Relaxed structures from a DFT study of these cases:
- an O vacancy with added F near the interface of amorphous Al2O3 on amorphous In3GaZn2O8
- an O vacancy near the interface of amorphous Al2O3 on amorphous In3GaZn2O8

They can include metastable forms and reference structures, such as a clean host or a free molecule. Learned potentials proposed many of the starting structures, and made any amorphous part.

A periodic cell (Al52FGa10In30O157Zn20, charge +1), relaxed in r2SCAN:
270
Lattice="11 0 0 0 11 0 0 0 26.1985" pbc="T T T"
O 0.398 10.193 0.171
In 8.36 3.588 0.323
O 7.544 9.504 0.287
In 2.577 3.81 0.545
O 5.634 7.164 0.642
Zn 6.88 0.265 0.809
Zn 3.606 0.507 0.752
Ga 5.769 5.268 1.032
O 9.254 5.296 1.071
In 3.552 7.529 1.065
O 1.397 7.853 1.141
In 9.409 9.219 1.119
O 6.002 3.228 1.159
In 0.15 6.127 1.224
O 3.883 5.257 1.447
Zn 0.028 2.534 1.521
O 3.34 9.789 1.643
O 9.171 2.357 1.782
Zn 1.414 9.86 1.887
O 3.373 2.156 1.962
O 1.051 4.093 2.104
O 5.885 0.212 2.491
O 0.869 0.933 2.497
O 9.283 7.665 2.589
O 8.946 10.631 2.621
O 6.54 5.565 2.76
Zn 8.498 5.78 2.816
In 5.443 2.236 2.855
O 4.096 7.414 3.13
Ga 2.34 1.634 3.447
Zn 4.101 5.058 3.393
O 0.701 6.642 3.406
Ga 10.444 0.2 3.504
In 4.333 9.649 3.472
Zn 8.908 2.683 3.643
O 0.417 9.569 3.646
O 9.466 4.486 4.036
Ga 10.443 7.919 3.952
O 7.209 1.981 4.126
In 0.691 4.632 4.092
Zn 2.461 7.179 4.207
O 6.139 9.051 4.215
In 7.344 10.749 4.213
O 3.392 0.364 4.274
In 6.156 7.021 4.276
O 4.832 3.554 4.385
O 1.721 2.789 4.724
O 2.684 5.332 4.736
O 10.125 1.426 4.818
O 8.03 6.672 5.203
O 2.95 8.733 5.245
Zn 1.198 9.439 5.525
O 8.821 9.958 5.549
O 10.712 7.931 5.763
In 6.115 2.472 5.878
O 6.177 0.362 5.978
O 5.02 6.572 5.979
Zn 4.047 0.256 6.09
O 0.169 4.772 6.147
In 8.986 4.926 6.075
Zn 0.431 2.648 6.215
In 3.101 3.902 6.177
O 4.162 2.129 6.577
In 9.723 0.413 6.746
In 8.678 8.123 6.708
O 7.316 3.852 6.882
In 3.928 8.01 7.045
O 0.66 10.553 6.967
Zn 0.351 6.479 7.07
Zn 5.889 5.349 7.171
O 9.875 2.459 7.385
O 1.8 2.918 7.644
O 4.247 10.054 7.554
O 9.424 6.286 7.67
O 1.704 7.665 7.788
O 7.023 8.66 7.789
O 4.241 4.497 7.972
In 6.387 10.653 8.007
Ga 0.788 9.3 8.316
O 8.386 0.372 8.353
In 3.827 2.42 8.647
O 5.992 1.675 8.731
In 7.981 2.539 8.759
O 6.606 5.913 8.813
O 10.043 8.996 8.861
In 0.249 2.985 9.134
O 4.266 7.786 9.117
Zn 8.51 5.52 9.297
In 6.514 7.844 9.692
O 3.225 0.833 9.767
O 10.918 1.02 9.828
O 9.383 3.828 9.752
Zn 2.26 7.332 9.784
In 3.894 9.876 9.76
O 1.762 9.45 9.851
In 4.905 5.128 10.046
O 6.027 9.914 10.125
F 6.818 3.769 10.234
In 9.249 10.903 10.254
O 1.68 3.705 10.412
Ga 10.108 7.921 10.417
O 8.472 7.098 10.499
Zn 1.52 0.328 10.559
O 4.384 3.159 10.606
O 0.501 6.786 10.599
Zn 5.987 1.925 10.84
O 8.041 1.513 10.857
O 3.191 6.186 11.048
O 5.959 6.411 11.338
Ga 2.85 2.796 11.587
O 9.889 9.413 11.579
In 1.341 5.286 11.89
O 3.687 9.432 11.904
In 9.037 2.946 11.996
O 2.004 1.267 12.192
Zn 7.769 6.419 12.263
In 4.45 7.399 12.335
Zn 5.594 10.295 12.277
O 5.438 1.152 12.52
O 10.753 3.914 12.497
O 7.948 4.568 12.788
O 6.164 8.583 12.789
O 2.802 4.058 12.894
O 9.997 1.309 13.261
Ga 9.914 8.912 13.366
Ga 0.81 1.41 13.567
O 8.64 7.572 13.598
In 2.477 9.434 13.608
O 0.623 8.357 13.765
O 0.827 5.644 14.028
O 3.337 7.502 14.008
Ga 5.96 1.699 14.2
O 5.567 3.613 14.231
Al 10.937 4.168 14.224
Al 7.28 4.101 14.327
O 7.731 2.356 14.428
Zn 3.804 4.306 14.422
O 1.365 10.94 14.524
In 7.1 8.684 14.604
O 6.442 10.695 14.703
O 0.932 2.814 14.752
O 9.41 9.917 14.857
Al 0.739 7.068 14.977
In 9.178 1.057 15.245
O 9.577 4.391 15.344
O 7.246 5.552 15.423
O 3.089 9.382 15.704
Al 3.639 7.63 15.835
O 4.053 5.753 15.873
O 10.194 7.239 15.893
O 5.629 7.686 15.93
O 5.279 1.558 16.012
Al 8.94 5.956 15.991
O 1.926 6.88 16.234
Al 1.837 10.515 16.223
O 3.023 3.509 16.276
Al 9.763 8.947 16.339
Al 6.207 0.102 16.395
Al 5.741 5.866 16.43
Al 1.243 2.618 16.529
O 8.064 8.478 16.628
O 10.418 2.04 16.748
Al 2.399 5.19 16.686
O 7.901 0.384 16.868
O 2.084 1.116 16.865
O 0.307 9.718 16.917
Al 4.556 2.867 16.966
O 0.699 4.326 17.044
Al 9.79 3.66 17.257
O 5.704 4.204 17.283
O 5.517 9.847 17.408
Al 6.533 8.278 17.496
O 8.887 5.242 17.631
O 8.045 2.926 17.775
O 3.87 7.763 17.85
O 6.599 6.441 17.985
Al 7.266 4.479 18.122
O 2.606 10.259 18.238
Al 4.097 9.412 18.34
Al 7.943 1.293 18.368
O 2.576 5.318 18.438
O 4.186 2.04 18.465
Al 0.844 9.64 18.649
Al 2.542 1.128 18.697
O 1.444 2.585 18.763
Al 2.706 6.983 18.919
Al 1.111 4.394 19.037
O 10.209 3.543 19.142
O 6.475 0.659 19.18
O 1.328 8.025 19.157
O 6.836 8.589 19.256
O 10.152 9.135 19.265
O 9.322 0.946 19.415
O 0.785 0.237 19.524
Al 10.883 1.901 19.478
O 0.073 5.785 19.495
Al 7.224 6.86 19.689
O 7.484 4.766 19.884
Al 9.439 5.077 19.916
Al 10.667 7.479 19.907
Al 5.046 1.579 19.958
O 8.931 6.851 20.031
O 4.547 9.411 20.142
Al 6.392 10.046 20.284
Al 9.482 10.396 20.264
O 3.332 0.907 20.427
O 3.453 6.837 20.512
O 1.896 4.325 20.837
O 5.879 2.888 20.943
O 5.946 6.455 20.875
O 7.978 10.248 21.09
O 0.454 1.943 21.238
Al 6.124 4.701 21.28
Al 4.834 7.823 21.264
Al 0.965 0.234 21.396
O 5.561 0.407 21.412
Al 3.786 10.502 21.499
Al 2.961 5.535 21.579
O 0.137 7.496 21.628
O 2.069 9.862 21.56
O 9.758 4.732 21.671
O 10.428 10.457 21.734
Al 1.419 3.126 22.024
O 6.169 8.821 21.992
Al 6.445 1.756 22.245
O 4.379 4.64 22.193
Al 1.702 8.188 22.375
Al 0.14 5.811 22.493
O 3.644 8.325 22.566
O 8.138 2.204 22.68
O 1.925 6.355 22.739
Al 7.582 9.553 22.657
O 7.164 4.832 22.806
Al 8.728 3.938 22.866
O 2.796 2.451 22.973
O 0.681 4.096 23.232
O 3.96 10.935 23.334
Al 10.493 10.056 23.427
O 1.005 0.462 23.466
Al 4.157 3.456 23.489
O 9.019 8.928 23.494
O 7.05 0.033 23.643
O 5.595 2.415 23.679
Al 2.643 0.929 23.877
O 0.752 8.837 23.872
O 10.17 6.02 23.966
O 5.048 6.463 24.123
Al 8.36 1.278 24.223
Al 6.592 5.764 24.219
Al 4.16 7.921 24.182
Al 5.394 10.794 24.365
O 9.282 3.597 24.541
Al 9.338 7.435 24.465
O 9.804 0.343 24.567
Al 10.998 4.137 24.822
O 7.622 7.109 24.835
O 5.395 9.097 24.836
Al 0.489 0.775 25.317
O 4.049 3.463 25.277
O 2.845 8.097 25.328
O 2.324 0.882 25.576
Al 5.72 2.646 25.584
O 6.609 4.604 25.568
Al 1.058 8.523 25.621
O 7.479 1.82 25.666
O 5.203 0.802 25.827
O 0.332 2.517 25.773
O 1.107 5.088 25.848
Al 6.582 8.203 25.81
O 10.268 7.867 25.92

A periodic cell (Al52FGa10In30O157Zn20, charge +1), relaxed in r2SCAN:
270
Lattice="11 0 0 0 11 0 0 0 26.1985" pbc="T T T"
O 0.383 10.184 0.173
In 8.329 3.571 0.343
O 7.537 9.488 0.292
In 2.542 3.802 0.547
O 5.606 7.149 0.637
Zn 6.872 0.255 0.799
Zn 3.597 0.49 0.762
Ga 5.741 5.251 1.028
O 9.201 5.288 1.071
In 3.53 7.523 1.084
O 1.381 7.855 1.142
In 9.416 9.229 1.107
O 5.987 3.207 1.161
In 0.09 6.148 1.241
O 3.857 5.243 1.45
Zn 0.011 2.494 1.532
O 3.335 9.779 1.665
O 9.152 2.304 1.762
Zn 1.408 9.845 1.896
O 3.367 2.135 1.965
O 1.035 4.045 2.102
O 5.886 0.189 2.48
O 0.869 0.899 2.509
O 9.386 7.626 2.526
O 8.956 10.604 2.631
O 6.494 5.539 2.756
Zn 8.457 5.796 2.833
In 5.434 2.204 2.857
O 4.095 7.417 3.142
Zn 4.088 4.984 3.381
O 0.751 6.615 3.4
Ga 10.451 0.161 3.528
Ga 2.34 1.611 3.454
In 4.319 9.645 3.505
Zn 8.9 2.651 3.623
O 0.44 9.545 3.67
Ga 10.489 7.881 3.944
O 9.458 4.456 3.97
O 7.202 1.956 4.125
In 0.698 4.607 4.075
O 6.137 9.037 4.22
In 7.335 10.736 4.196
O 3.426 0.381 4.306
In 6.089 7.002 4.264
Zn 2.489 7.149 4.254
O 4.814 3.499 4.396
O 1.723 2.766 4.725
O 2.709 5.3 4.74
O 10.123 1.415 4.814
O 8.045 6.669 5.034
O 2.973 8.72 5.275
O 8.835 9.951 5.511
Zn 1.192 9.357 5.57
O 10.724 7.88 5.764
In 6.113 2.449 5.886
O 6.173 0.337 5.982
In 8.975 4.934 5.985
O 5.062 6.588 6.04
Zn 4.02 0.277 6.148
O 0.13 4.74 6.088
Zn 0.416 2.66 6.22
In 3.088 3.862 6.179
In 8.641 8.098 6.579
In 9.758 0.388 6.719
O 4.193 2.139 6.668
O 7.324 3.862 6.823
O 0.684 10.554 6.964
In 3.936 8.025 7.1
Zn 5.9 5.329 7.219
Zn 0.339 6.389 7.212
O 9.889 2.431 7.408
O 1.81 2.834 7.624
O 9.307 6.308 7.574
O 4.232 10.079 7.62
O 7.019 8.59 7.735
O 1.729 7.728 7.827
O 4.181 4.56 7.982
In 6.415 10.621 7.983
O 8.432 0.306 8.328
Ga 0.849 9.351 8.353
In 8.07 2.477 8.642
O 6.088 1.746 8.698
In 3.786 2.542 8.728
F 0.601 5.253 8.823
O 6.623 5.733 8.926
O 10.134 9.065 8.976
In 0.328 3.159 9.156
Zn 8.601 5.55 9.246
O 4.321 7.759 9.163
In 6.566 7.825 9.672
O 9.256 3.8 9.769
Zn 2.212 7.364 9.805
O 1.859 9.611 9.851
In 3.981 9.913 9.856
O 3.447 0.958 9.994
O 10.92 1.199 9.967
In 4.793 5.257 10.038
O 6.101 9.934 10.032
In 9.309 10.927 10.241
O 2.003 3.507 10.392
Zn 1.583 0.483 10.54
O 8.532 7.107 10.466
Ga 10.16 7.964 10.507
O 4.719 3.243 10.635
O 7.997 1.523 10.816
Zn 6.007 1.692 10.776
O 0.61 6.986 10.912
O 3.203 6.242 11.074
O 5.974 6.457 11.338
Ga 3.167 2.643 11.642
O 9.85 9.467 11.633
In 1.484 5.192 11.823
In 9.094 2.93 11.905
O 3.734 9.49 11.996
Zn 7.802 6.407 12.212
O 2.109 1.215 12.272
O 10.833 3.929 12.344
In 4.498 7.46 12.369
O 5.297 1.262 12.576
O 7.9 4.513 12.604
Zn 5.502 10.371 12.747
O 6.216 8.62 12.779
O 2.946 3.991 12.873
O 10 1.353 13.222
Ga 9.909 8.91 13.38
Ga 0.822 1.415 13.537
O 8.675 7.524 13.585
In 2.427 9.455 13.621
O 0.613 8.372 13.8
O 0.909 5.614 14.006
O 3.346 7.521 14.023
Al 10.924 4.196 14.084
Ga 5.896 1.97 14.17
O 5.668 3.823 14.261
Al 7.484 4.186 14.287
O 7.712 2.374 14.391
Zn 3.861 4.464 14.392
In 7.128 8.596 14.616
O 1.294 10.954 14.556
O 0.888 2.852 14.689
O 6.359 10.587 14.652
Al 0.75 7.043 14.948
O 9.385 9.915 14.861
O 9.419 4.486 14.969
In 9.14 1.059 15.191
O 7.245 5.667 15.36
O 3.056 9.405 15.714
O 5.226 1.592 15.925
O 4.043 5.774 15.899
Al 8.953 5.958 15.899
O 10.205 7.233 15.874
Al 3.622 7.652 15.852
O 5.611 7.703 15.948
O 1.91 6.882 16.236
Al 1.798 10.535 16.244
Al 6.136 0.104 16.302
O 2.985 3.526 16.262
Al 9.768 8.937 16.337
Al 1.196 2.643 16.445
Al 5.756 5.873 16.397
O 8.069 8.486 16.644
O 10.363 2.071 16.675
Al 2.368 5.193 16.683
O 7.819 0.418 16.802
O 2.017 1.152 16.878
Al 4.527 2.89 16.94
O 0.281 9.727 16.945
O 0.634 4.303 17.05
O 5.713 4.202 17.244
Al 9.766 3.588 17.407
O 5.491 9.876 17.394
O 8.88 5.168 17.497
Al 6.522 8.297 17.492
O 8.024 2.901 17.841
O 3.847 7.782 17.856
O 6.613 6.432 17.971
Al 7.26 4.481 18.104
O 2.58 10.285 18.236
Al 4.077 9.436 18.337
Al 7.906 1.246 18.351
O 4.183 2.043 18.436
O 2.542 5.317 18.436
Al 2.523 1.155 18.699
Al 0.827 9.641 18.674
O 1.414 2.586 18.844
Al 2.696 6.983 18.921
Al 1.104 4.387 19.068
O 6.457 0.634 19.192
O 10.17 3.517 19.214
O 1.314 8.018 19.163
O 6.813 8.585 19.252
O 10.14 9.117 19.285
O 9.309 0.913 19.387
O 0.036 5.764 19.495
O 0.76 0.223 19.576
Al 10.87 1.878 19.551
Al 7.21 6.854 19.678
Al 5.041 1.577 19.942
O 7.49 4.772 19.871
Al 10.658 7.465 19.915
Al 9.42 5.069 19.993
O 8.916 6.842 20.04
O 4.527 9.412 20.142
Al 6.374 10.038 20.293
Al 9.472 10.381 20.275
O 3.337 0.915 20.409
O 3.436 6.827 20.515
O 5.875 2.888 20.93
O 1.866 4.337 20.868
O 5.93 6.447 20.863
O 7.963 10.238 21.094
O 0.419 1.933 21.297
Al 6.11 4.697 21.28
Al 4.817 7.819 21.262
O 5.548 0.407 21.418
Al 0.938 0.221 21.452
Al 3.777 10.515 21.493
Al 2.949 5.537 21.599
O 0.14 7.471 21.633
O 2.063 9.862 21.57
O 9.754 4.718 21.716
O 10.4 10.438 21.758
O 6.155 8.814 21.982
Al 1.403 3.124 22.052
Al 6.428 1.758 22.243
O 4.365 4.627 22.191
Al 1.699 8.185 22.385
Al 0.145 5.803 22.531
O 3.634 8.311 22.57
O 8.121 2.195 22.689
Al 7.565 9.542 22.66
O 7.15 4.826 22.805
O 1.925 6.354 22.77
Al 8.709 3.926 22.897
O 2.786 2.437 22.975
O 0.685 4.097 23.268
O 3.951 10.925 23.333
Al 10.463 10.028 23.448
O 0.999 0.449 23.472
Al 4.14 3.45 23.495
O 8.994 8.905 23.502
O 7.039 0.016 23.649
O 5.579 2.414 23.677
Al 2.638 0.917 23.887
O 0.742 8.829 23.874
O 10.147 6.006 23.981
O 5.024 6.441 24.113
Al 8.344 1.262 24.228
Al 6.568 5.749 24.224
Al 4.146 7.904 24.188
Al 5.381 10.777 24.366
Al 9.311 7.415 24.478
O 9.791 0.329 24.574
O 9.268 3.58 24.561
O 7.597 7.089 24.845
O 5.388 9.079 24.833
Al 10.978 4.13 24.851
Al 0.482 0.763 25.323
O 4.021 3.448 25.282
O 2.835 8.091 25.335
O 2.315 0.854 25.582
Al 5.699 2.634 25.586
O 6.575 4.581 25.563
Al 1.049 8.51 25.624
O 7.458 1.806 25.664
O 5.185 0.789 25.822
O 0.339 2.506 25.778
Al 6.567 8.191 25.822
O 1.066 5.098 25.877
O 10.257 7.862 25.911

A periodic cell (Al52FGa10In30O157Zn20, charge +1), relaxed in r2SCAN:
270
Lattice="11 0 0 0 11 0 0 0 26.1985" pbc="T T T"
O 0.355 10.182 0.193
In 8.298 3.533 0.336
O 7.527 9.508 0.264
In 2.534 3.835 0.564
O 5.579 7.168 0.599
Zn 6.85 0.249 0.83
Zn 3.557 0.472 0.768
O 9.238 5.237 0.964
Ga 5.729 5.274 1.018
In 3.515 7.524 1.081
O 1.371 7.846 1.15
In 9.401 9.237 1.09
O 5.971 3.224 1.164
In 0.075 6.176 1.276
O 3.858 5.262 1.441
Zn 0.016 2.531 1.547
O 3.276 9.777 1.692
O 9.16 2.322 1.78
O 3.303 2.142 1.933
Zn 1.343 9.79 1.951
O 1.022 4.091 2.135
O 9.374 7.587 2.404
O 5.831 0.208 2.481
O 0.834 0.908 2.535
O 8.866 10.628 2.605
O 6.531 5.646 2.716
Zn 8.475 5.744 2.677
In 5.342 2.223 2.847
O 4.021 7.379 3.144
Zn 4.112 5.194 3.426
Ga 10.368 0.19 3.498
Ga 2.311 1.625 3.452
O 0.59 6.651 3.498
In 4.295 9.614 3.507
Zn 8.878 2.701 3.63
O 0.254 9.522 3.645
O 7.153 2.013 4.05
O 9.435 4.514 3.979
In 0.68 4.632 4.112
Ga 10.164 7.801 4.074
Zn 2.359 7.222 4.215
O 6.145 9.056 4.178
In 7.311 10.779 4.201
O 3.467 0.435 4.276
O 4.71 3.559 4.343
In 6.329 7.037 4.341
O 10.065 1.447 4.802
O 1.714 2.78 4.75
O 2.652 5.386 4.794
O 8.462 7.025 4.957
O 2.913 8.813 5.209
F 6.742 5.057 5.403
Zn 1.132 9.475 5.433
O 8.835 9.974 5.537
In 6.226 2.618 5.828
O 10.816 7.981 5.85
O 6.246 0.426 5.999
In 8.919 4.987 5.985
O 5.033 6.853 5.994
Zn 4.146 0.353 6.08
In 3.159 3.88 6.115
O 0.11 4.731 6.162
Zn 0.504 2.681 6.285
O 4.324 2.211 6.623
In 9.793 0.395 6.694
In 8.831 8.217 6.807
O 7.752 3.455 6.944
Zn 0.387 6.449 7.032
In 3.852 8.149 7.049
O 0.735 10.567 6.963
Zn 5.776 5.587 7.189
O 10.169 2.25 7.582
O 9.396 6.274 7.622
O 4.252 10.163 7.599
O 1.93 2.928 7.679
O 1.751 7.642 7.819
O 7.066 8.594 7.762
O 4.223 4.6 7.957
In 6.444 10.632 7.972
Ga 0.865 9.297 8.277
O 8.474 0.26 8.356
In 8.15 2.4 8.696
In 3.927 2.492 8.666
O 6.086 1.687 8.812
O 10.127 8.951 8.837
O 6.635 5.706 8.858
O 4.319 7.8 9.123
In 0.386 2.925 9.221
Zn 8.582 5.466 9.231
In 6.553 7.812 9.658
O 9.379 3.775 9.786
Zn 2.273 7.398 9.803
O 1.864 9.514 9.811
In 4.01 9.944 9.832
O 3.366 0.963 9.953
In 4.765 5.255 9.999
O 6.121 9.921 10.042
O 10.939 1.071 10.142
In 9.273 10.876 10.284
O 1.897 3.647 10.408
O 8.504 7.056 10.435
Ga 10.144 7.872 10.391
Zn 1.608 0.324 10.633
O 4.654 3.245 10.613
O 0.542 6.752 10.596
O 8.027 1.522 10.84
Zn 6.007 1.687 10.81
O 3.192 6.264 11.087
O 5.964 6.429 11.294
Ga 3.089 2.696 11.586
O 9.899 9.358 11.559
In 9.125 2.908 11.943
In 1.451 5.224 11.872
O 3.732 9.49 11.976
Zn 7.794 6.378 12.192
O 2.115 1.25 12.272
O 10.839 3.9 12.412
In 4.507 7.446 12.356
O 5.35 1.229 12.579
O 7.907 4.494 12.611
Zn 5.527 10.342 12.736
O 6.227 8.584 12.766
O 2.94 4.01 12.861
O 10.016 1.308 13.243
Ga 9.916 8.867 13.346
Ga 0.838 1.405 13.558
O 8.674 7.497 13.557
In 2.454 9.432 13.63
O 0.63 8.327 13.738
O 0.9 5.607 14.014
O 3.362 7.503 14.015
Al 10.937 4.171 14.143
Ga 5.914 1.949 14.176
O 5.674 3.8 14.259
Al 7.489 4.168 14.295
O 7.731 2.357 14.392
Zn 3.862 4.424 14.398
O 1.315 10.924 14.547
In 7.134 8.562 14.612
O 0.906 2.826 14.724
O 6.364 10.55 14.652
O 9.396 9.878 14.83
Al 0.754 7.04 14.948
O 9.423 4.46 15.012
In 9.155 1.034 15.204
O 7.249 5.654 15.358
O 3.068 9.381 15.71
O 5.24 1.57 15.925
O 4.045 5.755 15.894
Al 8.95 5.949 15.918
O 10.207 7.223 15.858
Al 3.633 7.629 15.854
O 5.614 7.682 15.943
O 1.916 6.872 16.227
Al 1.814 10.511 16.248
Al 6.142 0.076 16.301
O 2.994 3.512 16.27
Al 9.768 8.924 16.326
Al 5.756 5.853 16.399
Al 1.208 2.625 16.492
O 8.073 8.458 16.635
O 10.37 2.051 16.694
Al 2.368 5.18 16.684
O 7.829 0.39 16.799
O 2.037 1.126 16.869
Al 4.533 2.866 16.944
O 0.282 9.709 16.932
O 0.63 4.307 17.025
O 5.715 4.182 17.241
Al 9.763 3.583 17.391
O 5.492 9.85 17.388
O 8.875 5.164 17.512
Al 6.525 8.276 17.492
O 8.025 2.887 17.825
O 3.848 7.758 17.854
O 6.607 6.416 17.97
Al 7.257 4.463 18.11
O 2.58 10.255 18.22
Al 7.905 1.232 18.346
Al 4.08 9.412 18.34
O 4.181 2.022 18.436
O 2.535 5.306 18.436
Al 2.519 1.13 18.7
Al 0.824 9.627 18.67
O 1.411 2.581 18.791
Al 2.694 6.97 18.928
Al 1.096 4.382 19.075
O 6.454 0.619 19.179
O 10.175 3.511 19.198
O 1.31 8.005 19.159
O 6.814 8.57 19.247
O 10.139 9.111 19.279
O 9.31 0.9 19.376
Al 10.868 1.867 19.526
O 0.029 5.76 19.484
O 0.774 0.224 19.55
Al 7.203 6.839 19.683
Al 5.037 1.559 19.946
O 7.486 4.756 19.872
Al 10.651 7.457 19.916
Al 9.415 5.06 19.984
O 8.909 6.832 20.036
O 4.52 9.392 20.136
Al 6.366 10.019 20.295
Al 9.459 10.37 20.271
O 3.327 0.896 20.403
O 3.429 6.812 20.522
O 5.866 2.869 20.934
O 1.849 4.325 20.868
O 5.92 6.429 20.86
O 7.954 10.235 21.09
O 0.42 1.932 21.267
Al 6.098 4.678 21.288
Al 4.811 7.801 21.274
Al 0.934 0.22 21.444
O 5.537 0.389 21.405
Al 3.765 10.493 21.495
Al 2.936 5.524 21.607
O 0.127 7.462 21.634
O 2.048 9.852 21.553
O 9.755 4.703 21.702
O 10.395 10.436 21.743
O 6.154 8.805 21.97
Al 1.379 3.118 22.062
O 4.352 4.611 22.189
Al 6.421 1.73 22.252
Al 1.685 8.183 22.387
Al 0.13 5.793 22.538
O 3.622 8.322 22.564
O 8.112 2.197 22.668
Al 7.552 9.551 22.663
O 7.145 4.824 22.803
O 1.911 6.349 22.773
Al 8.704 3.925 22.889
O 2.768 2.43 22.972
O 0.667 4.092 23.282
O 3.939 10.927 23.324
O 0.979 0.454 23.449
Al 10.456 10.037 23.44
Al 4.125 3.436 23.497
O 8.986 8.911 23.493
O 7.023 0.042 23.629
O 5.562 2.399 23.679
Al 2.617 0.906 23.88
O 0.737 8.839 23.868
O 10.099 5.979 23.968
O 5.018 6.458 24.069
Al 8.353 1.301 24.228
Al 6.556 5.757 24.217
Al 4.136 7.917 24.186
Al 5.369 10.8 24.368
O 9.257 3.514 24.545
Al 9.299 7.414 24.469
O 9.782 0.336 24.57
O 7.583 7.1 24.835
O 5.381 9.096 24.812
Al 10.956 4.122 24.872
Al 0.466 0.758 25.338
O 4 3.447 25.28
O 2.822 8.1 25.332
O 2.291 0.816 25.569
Al 5.668 2.631 25.595
O 6.561 4.59 25.556
Al 1.034 8.512 25.625
O 7.43 1.794 25.664
O 5.153 0.793 25.832
O 0.333 2.501 25.795
Al 6.557 8.209 25.806
O 1.044 5.103 25.891
O 10.259 7.867 25.882
